First-principles data

Q: What does DFT-r2SCAN give for Eu5Ru2O12 [C2/m]?
A: The spacing between the uppermost valence band and the next one of like spin is 0.06 eV.

Q: What does r²SCAN+U give for CuCoP2O7 [P1]?
A: The spacing between the uppermost valence band and the next one of like spin is 0.02 eV.